Computed values

HSE12 run on Ga5Ti3 (space group Pmmm) (remark: without LO-TO splitting) finished: maximum zone-center phonon frequency (no LO-TO splitting) = 325 cm^-1
r²SCAN run on CaPtGe (space group Imm2), at 1.5 GPa (remark: without LO-TO splitting) finished: maximum zone-center phonon frequency (no LO-TO splitting) = 242 cm^-1
GGA-PBEsol run on Zr2P2O (space group C2/m), -3% biaxial strain parallel to (100), zero out-of-plane strain (remark: without LO-TO splitting) finished: maximum zone-center phonon frequency (no LO-TO splitting) = 613 cm^-1
HSE run on Sc2AsN (space group P4/mmm) (remark: without LO-TO splitting) finished: maximum zone-center phonon frequency (no LO-TO splitting) = 396 cm^-1